First-principles data

crystal & symmetry & functional & result \\
\hline
La$_{2}$Ni$_{4}$BiSb$_{3}$ & P$\bar{4}$m2 & r2SCAN & volume 20.7 Å³ per atom \\
ScGa$_{2}$Br$_{5}$ & C2/c & HSE06 & computed least direct gap 2.97 eV; computed band gap with spin-orbit coupling 2.89 eV \\
Na$_{3}$Mg$_{2}$TcO$_{6}$ & C2/m & r2SCAN shifted to the HSE06 gap & refractive index at long wavelengths 2.26; electronic permittivity 5.12; refractive index at 589 nm 1.61; birefringence at long wavelengths 0.491; birefringence at 589 nm 1.366; onset of direct absorption at 1 per μm 1.62 eV \\
RhAuSb$_{4}$ & P2$_{1}$/c & r2SCAN & interband ε2 (0.5 eV) 28; interband ε2 (0.75 eV) 26; interband ε2 (1 eV) 24; interband ε2 (1.25 eV) 35; interband ε2 (1.5 eV) 38; interband ε2 (2 eV) 38 \\
AuSn$_{2}$Se$_{4}$ & Cc & r2SCAN+rVV10 & interband ε2 (3 eV) 8.8; interband ε2 (5 eV) 11 \\
Ac(CN$_{2}$)Cl & P2$_{1}$/m & r2SCAN shifted to the HSE06 gap & onset of direct absorption at 1 per μm 5.41 eV; computed onset above band gap 0.36 eV; onset of direct absorption at 10 per μm 5.61 eV; direct absorption at 589 nm 0.00 per μm; efficiency of an ideal solar cell 0.5 μm thick by direct absorption 0.0 % \\
PtAu$_{2}$Sn$_{2}$Sb$_{2}$ & C2/m & r2SCAN & mean Bader charge (Pt) -0.93 e; mean Bader charge (Au) -0.68 e; mean Bader charge (Sn) 0.76 e; mean Bader charge (Sb) 0.39 e \\
ordered RbSe$_{0.5}$S$_{1.5}$ & C2/c & r2SCAN+SOC & valence spin splitting 0.00 meV; valence spin splitting coefficient α 0.00 eV Å; conduction spin splitting 0.00 meV; conduction spin splitting coefficient α 0.00 eV Å \\